Simulation summary

Q: What does r2SCAN give for Rb₂LaHgF₈ (rubidium lanthanum mercury fluoride) in P1̄?
A: The number of electrons in occupied 4p states per Rb atom is 6.0, the centre of gravity of the occupied Rb 4p states with respect to the top of the valence band is -7.06 eV, the number of electrons in occupied 5d states per La atom is 0.9, the centre of gravity of the occupied La 5d states with respect to the top of the valence band is -2.03 eV, the number of electrons in occupied 4f states per La atom is 0.2 and the centre of gravity of the occupied La 4f states with respect to the top of the valence band is -1.11 eV.